DFT results

Task: estimate the RPBE result for Ag at the Σ5 symmetric tilt grain boundary with [001] tilt axis and (310) GB plane in bcc Mo (0.78 nm² per solute atom) (remark: the same calculation in r2SCAN missed its lab check).
Answer: segregation energy from a substitutional site in bulk Mo (negative if bound) (most stable site) -0.70 eV